Al5N3As2 [R3m] by HSE06 → theoretical band gap Eg 0.00 eV
La2NiIn4Ge2 [I4/mmm] by vdW-DF-cx → near-Fermi-level density of states (DOS, window half-width ≈ 0.2 eV) 0.406 states/eV per atom